{"compound": "orthorhombic Ti5Ta2Nb", "space_group": "Fmm2", "system": "neutral Ta_Nb defect, supercell of 32 atoms", "method": "MS-PBEl", "electronic DOS in a window of about ±0.4 eV centered on the Fermi energy [states/eV per atom]": 1.312}
{"compound": "CrAu3", "space_group": "I4/mmm", "system": "neutral Au-on-Cr antisite, 32-atom cell", "method": "DFT (PBEsol)", "electronic DOS in a window of about ±0.4 eV centered on the Fermi energy [states/eV per atom]": 0.347, "spin polarisation near the Fermi level [%]": 3.71, "total spin magnetic moment of the cell [Bohr magnetons]": 4.609, "maximum atom-resolved spin moment [Bohr magnetons]": 3.690}
{"compound": "(11-20)-oriented trigonal CaAg2S2 surface", "space_group": "P-3m1", "system": "6.2 Å thick film", "method": "GW (G0W0 from r2SCAN)", "theoretical E_gap [eV]": 2.61}
{"compound": "(11-20)-oriented rhombohedral LiTbSe2 surface", "space_group": "R-3m", "system": "8.1 Å thick film", "method": "DFT (PBEsol)", "maximum atom-resolved spin moment [Bohr magnetons]": 5.870}